First-principles data

## monoclinic O [C2/m]
TASK results
remark: doubtful
hole mass (harmonic mean over directions): 2.369 m_e

## CBrN [P4/nmm]
LDA results
hole mass (harmonic mean over directions): 1.715 m_e